DFT results

PBEsol run on amorphous SiO2 surface carrying 4.1 × 10¹⁴ OH/cm², band of the O-H stretch of hydrogen-bonded OH bonded to Si (one mode per cell) at the reacting site before the step O-H* + O-Ru(C5H5)* → (O)2Ru* + CpH (earlier: RuCp2 binds at O-H and loses Cp as CpH), simulation cell of 1.5 nm² (remark: such values missed their lab check in r2SCAN+rVV10; one small patch, and a learned potential made the glass) finished: harmonic wavenumber = 3317 cm-1
HSE06 at r2SCAN's lattice run on theta-aluminum(III) oxide (space group C2/m, no. 12), H–vacancy defect pair (H_i–V_Al), charge -1, Cs symmetry, local vibrational mode: the only one, mainly a stretch of O-H finished: harmonic wavenumber = 3693 cm-1